Simulation summary

Calculations on LuPO4 in I41/a with PBEsol yield an isochoric thermal pressure coefficient γ<sub>V</sub> at 300 K calculated with PBEsol of 3.81 MPa/K. With PBEsol, we obtain for Be1 C1 N2 in I-4m2 an isochoric thermal pressure coefficient γ<sub>V</sub> at 300 K calculated with PBEsol of 1.24 MPa/K. Calculations on Ta3Os in Pm-3n with PBEsol yield an isochoric thermal pressure coefficient γ<sub>V</sub> at 300 K calculated with PBEsol of 4.15 MPa/K. Calculations on Al1 N3 Si1 Sr1 in P2<sub>1</sub> with PBEsol yield an isochoric thermal pressure coefficient γ<sub>V</sub> at 300 K calculated with PBEsol of 1.83 MPa/K. Calculations on B6 Sr1 Tc1 V1 in Imm2 with PBEsol yield an isochoric thermal pressure coefficient γ<sub>V</sub> at 300 K calculated with PBEsol of 3.91 MPa/K. With PBEsol, we obtain for Ba1 Br4 Zn1 in P-42<sub>1</sub>c an isochoric thermal pressure coefficient γ<sub>V</sub> at 300 K calculated with PBEsol of 1.06 MPa/K. With PBEsol, we obtain for Li1 Mg2 N3 Sr2 in P6<sub>3</sub>/mmc an isochoric thermal pressure coefficient γ<sub>V</sub> at 300 K calculated with PBEsol of 3.89 MPa/K. With PBEsol, we obtain for B5 Be1 Gd1 Ta2 in P6<sub>3</sub>/mmc an isochoric thermal pressure coefficient γ<sub>V</sub> at 300 K calculated with PBEsol of 3.82 MPa/K. Calculations on YRh2Ge2 in I4/mmm with PBEsol yield an isochoric thermal pressure coefficient γ<sub>V</sub> at 300 K calculated with PBEsol of 4.18 MPa/K. Calculations on Re1 Ru1 in Pmma with PBEsol yield an isochoric thermal pressure coefficient γ<sub>V</sub> at 300 K calculated with PBEsol of 5.99 MPa/K. With PBEsol, we obtain for Li4B3N3Se2 in R32 an isochoric thermal pressure coefficient γ<sub>V</sub> at 300 K calculated with PBEsol of 1.80 MPa/K. Calculations on Ac1 K1 Po1 Te1 in P-6m2 with PBEsol yield an isochoric thermal pressure coefficient γ<sub>V</sub> at 300 K calculated with PBEsol of 1.30 MPa/K. With PBEsol, we obtain for Ge2 Na2 O7 Zr1 in P-1 an isochoric thermal pressure coefficient γ<sub>V</sub> at 300 K calculated with PBEsol of 2.13 MPa/K. With PBEsol, we obtain for Y5Pt2In4 in Pbam an isochoric thermal pressure coefficient γ<sub>V</sub> at 300 K calculated with PBEsol of 2.74 MPa/K. With PBEsol, we obtain for Cs4KF5 in R-3m an isochoric thermal pressure coefficient γ<sub>V</sub> at 300 K calculated with PBEsol of 3.13 MPa/K. Calculations on NiBe3Al2 in Cmcm with PBEsol yield an isochoric thermal pressure coefficient γ<sub>V</sub> at 300 K calculated with PBEsol of 5.01 MPa/K.